{"compound": "trigonal MoWSe₂Te₂", "space_group": "P-3m1", "system": "Sb dopant on a W site, 1/6 substitution", "method": "r2SCAN+rVV10", "theoretical gap between filled and empty levels [eV]": 0.000}
{"compound": "CsRb3K2As2", "space_group": "P3m1", "system": "Ba substituting for Cs, 1 in 4", "method": "GGA-PBEsol", "theoretical gap between filled and empty levels [eV]": 0.000}
{"compound": "monoclinic In₂Ba₂O₅", "space_group": "C2/c", "system": "Zn dopant on an In site, 1/8 substitution", "method": "DD-RSH-CAM", "theoretical gap between filled and empty levels [eV]": 2.915, "net spin moment of the cell [μB]": 1, "largest spin moment on one atom [μB]": 0.698}
{"compound": "tetragonal TiPbO₃", "space_group": "P4mm", "system": "Sb dopant on a Ti site, 1/8 substitution", "method": "DD-RSH-CAM", "theoretical gap between filled and empty levels [eV]": 1.686}
{"compound": "cubic Cu₃N", "system": "Mo dopant on a Cu site, 1/24 substitution", "method": "r2SCAN+rVV10", "remark": "doubtful: the moment doesn't fit the electron count, so bands are partly filled on this k-mesh", "theoretical gap between filled and empty levels [eV]": 0.000}
{"compound": "tetragonal Hg₂AgBSe₄", "space_group": "I-4", "system": "Au dopant on an Ag site, 1/4 substitution", "method": "r2SCAN+D3(BJ)", "theoretical gap between filled and empty levels [eV]": 0.000}
{"compound": "monoclinic Ga2S3", "space_group": "Cc", "system": "Rh substituting for Ga (site 2 of 2), 1 in 12", "method": "DSH", "theoretical gap between filled and empty levels [eV]": 1.603, "net spin moment of the cell [μB]": 2, "largest spin moment on one atom [μB]": 1.305}
{"compound": "orthorhombic ordered ZrBr₀.₅Cl₂.₅", "space_group": "Amm2", "system": "S dopant on a Cl site (site 1 of 3), 1/20 substitution", "method": "HSE06+D3(BJ)", "remark": "doubtful: a missing or small moment may come from starting with too little spin, or none", "theoretical gap between filled and empty levels [eV]": 0.000}
{"compound": "cubic ZnO", "space_group": "F-43m", "system": "Pt dopant on a Zn site, 1/16 substitution", "method": "GGA-PBEsol", "remark": "doubtful: the cell's symmetry or starting geometry may have kept it from a lower structure", "theoretical gap between filled and empty levels [eV]": 0.000}
{"compound": "Cd3Hg2Te5", "space_group": "Cm", "method": "SOGGA", "theoretical gap between filled and empty levels [eV]": 0.000}
{"compound": "cubic antiperovskite Ca₃GeO", "system": "Zr dopant on a Ca site, 1/21 substitution", "method": "GGA-PBEsol", "remark": "doubtful: the moment doesn't fit the electron count, so bands are partly filled on this k-mesh", "theoretical gap between filled and empty levels [eV]": 0.000}
{"compound": "tetragonal NbCs₂SBr₅", "space_group": "I4mm", "system": "neutral Br on the S site, supercell size: 36 atoms", "method": "SCAN0", "theoretical gap between filled and empty levels [eV]": 2.537, "net spin moment of the cell [μB]": 1, "largest spin moment on one atom [μB]": 0.793}